PET-OMat-S (machine-learned potential) predicts that Mn3FeCo4B4 (Amm2) has a formation energy of -0.31 eV per atom.